Computed values

Within B3LYP-D4/C-PCM with no outer waters, aqueous [GaCl3(OH)]⁻ (tetrahedral, singlet) is found to have a shortest Ga–Cl bond length of 2.224 Å, a max. Ga-Cl bond distance of 2.231 Å and a d(Ga–OH) of 1.842 Å.